DFT results

[GGA-PBEsol] Rb2TcBr2I4 [C2/m], (110) slab, 12.3 Å thick layer: surface energy σ = 0.1 J/m2
[PET-OMat-S (machine-learned potential)] Co4Ni3 [Immm], (110) slab, 6.0 Å thick layer: surface energy σ = 2.1 J/m2
[r²SCAN] SrZnGa2 [Cmcm], (001) slab, 10.1 Å thick layer: surface energy σ = 0.9 J/m2
[GGA-PBEsol] ScNbPt2Sn2 [Pmn21], (100) surface, 6.6 Å film: surface energy σ = 1.8 J/m2
[LDA] TaZn3 [P6_3/mmc], (0001) slab, 15.5 Å thick layer (remark: doubtful: it includes the strain energy of another functional's geometry): surface energy σ = 2.3 J/m2
[HSE06] Pt2NiSi4 [R-3m], (10-11) slab, 9.7 Å thick layer (remark: doubtful: it includes the strain energy of another functional's geometry): surface energy σ = 1.2 J/m2
[GGA-PBEsol] La2ZnCrO6 [R-3], (11-20) slab, 5.5 Å thick layer: surface energy σ = 0.9 J/m2
[HSE06] Ru2NiAl3 [P4/mmm], (110) slab, 6.3 Å thick layer (remark: doubtful: it includes the strain energy of another functional's geometry): surface energy σ = 2.3 J/m2
[LDA] UHg2 [P6/mmm], (11-20) surface, 10.1 Å film (remark: doubtful: it includes the strain energy of another functional's geometry): surface energy σ = 1.2 J/m2
[r²SCAN] Hf2PdAu3 [P4mm], (110) slab, 7.4 Å thick layer: surface energy σ = 1.5 J/m2
[GGA-PBEsol] Cr2Al3 [P4_132], (110) slab, 9.1 Å thick layer: surface energy σ = 2.4 J/m2
[LDA] MgPb2Sn2S5 [R3m], (11-20) slab, 4.0 Å thick layer (remark: doubtful: it includes the strain energy of another functional's geometry): surface energy σ = 0.4 J/m2
[GGA-PBEsol] ZrGe2O6 [P-31m], (10-10) slab, 12.7 Å thick layer: surface energy σ = 1.6 J/m2
[HSE06] Pt3Au [P4/mmm], (110) surface, 5.9 Å film (remark: doubtful: it includes the strain energy of another functional's geometry): surface energy σ = 1.7 J/m2
[GGA-PBEsol] MgS2 [R-3m], (11-20) slab, 5.9 Å thick layer: surface energy σ = 0.7 J/m2
[HSE06] Rh4NiIn5 [P4/mmm], (110) slab, 8.8 Å thick layer (remark: doubtful: it includes the strain energy of another functional's geometry): surface energy σ = 1.3 J/m2
[EAM (force field)] Ta2MoFe [Fm-3m], (110) surface, 6.6 Å film: surface energy σ = 2.2 J/m2
[SCAN+rVV10] Nb4NiP [P4/mcc], (101) slab, 7.7 Å thick layer (remark: doubtful: it includes the strain energy of another functional's geometry): surface energy σ = 2.6 J/m2
[HSE06] Cs2HgBr [Cmcm], (001) slab, 5.2 Å thick layer (remark: doubtful: it includes the strain energy of another functional's geometry): surface energy σ = 0.1 J/m2
[PET-OMAD-S (machine-learned potential)] GaAl4N2As3 [R3m], (11-20) slab, 3.7 Å thick layer (remark: doubtful: the cells may differ in a second way, such as a distortion that only some of them made, so their differences needn't come from the stated change): surface energy σ = 0.2 J/m2
[LDA] RbAgGaF6 [C2], (100) slab, 11.5 Å thick layer (remark: doubtful: it includes the strain energy of another functional's geometry): surface energy σ = 0.4 J/m2
[HSE12s] Ca2AgGaN [P2_1/m], (001) slab, 14.7 Å thick layer (remark: doubtful: it includes the strain energy of another functional's geometry): surface energy σ = 0.5 J/m2
[PBEsol+D3(BJ)] Ga2BN2P [Imm2], (100) surface, 4.8 Å film (remark: doubtful: it includes the strain energy of another functional's geometry): surface energy σ = 1.9 J/m2
[r²SCAN] ordered Sn0.25Ge0.75Se0.75Te0.25 [Cm], (010) slab, 10.1 Å thick layer: surface energy σ = 0.3 J/m2
[AM05] SrLa2Sn2 [P4/mbm], (100) surface, 4.5 Å film: surface energy σ = 1.0 J/m2
[PET-OMAD-S (machine-learned potential)] Ta2Nb7 [C2/m], (010) surface, 7.0 Å film: surface energy σ = 2.2 J/m2
[r²SCAN] Mg4Sn3 [Immm], (001) slab, 11.3 Å thick layer: surface energy σ = 0.7 J/m2
[r2SCAN+rVV10] MnAuO3 [P21/m], (100) surface, 17.8 Å film (remark: not the ground state; doubtful: it includes the strain energy of another functional's geometry): surface energy σ = 1.6 J/m2
[LDA] TiPd3 [I4/mmm], (100) slab, 5.8 Å thick layer (remark: doubtful: it includes the strain energy of another functional's geometry): surface energy σ = 2.5 J/m2
[BEEF-vdW] Zr2Ta2Rh [I4/mmm], (110) slab, 4.7 Å thick layer (remark: doubtful: it includes the strain energy of another functional's geometry): surface energy σ = 2.0 J/m2
[rMS-RPBEl] CsNaPH [P3m1], (11-20) surface, 15.2 Å film (remark: doubtful: it includes the strain energy of another functional's geometry): surface energy σ = 0.3 J/m2
[LDA] PtPd5 [C2/m], (100) slab, 6.7 Å thick layer (remark: doubtful: it includes the strain energy of another functional's geometry): surface energy σ = 2.1 J/m2